Calculated properties

DFT-r2SCAN predicts that Y4MgZnS8 in F-43m (-0.75% uniaxial deformation along [111]) has a calculated band gap Eg of 1.57 eV. DFT (LDA) gives Sn4S3Se5 in Cm (+2% biaxial strain parallel to (100)) (remark: doubtful: the gap is so narrow that the bands may be inverted) an electron effective mass m* of 0.23 m_e. DFT-HSE06 gives Mn2SSe in P-6m2 (under 4 GPa pressure) a magnetization M of 2.08 μB/atom. DFT-PBEsol gives delta-AuSn a N(E) within ~0.2 eV of EF of 0.317 states/eV per atom and a mean carrier speed at the Fermi energy of 11.41 10⁵ m/s.